rev-vdW-DF2//r2SCAN+rVV10 predicts that the reaction N-H* + SiH2(NEt2)2 → N-SiH2(NEt2)* + HNEt2 (SiH2(NEt2)2 = bis(diethylamino)silane) on amorphous Si₃N₄ with 4.3 NH₂ and 4.3 NH per 100 Å² of surface (2.33 nm² cell) (remark: not checked against measurements; its edge-sharing tetrahedra may be unusually reactive; one patch of a glass that a learned potential made; the slab has a lower form) has a final-state energy with products adsorbed, relative to reactants at infinite separation of -0.81 eV, an E(separated products) − E(separated reactants) of -0.51 eV and a product desorption energy of 0.30 eV.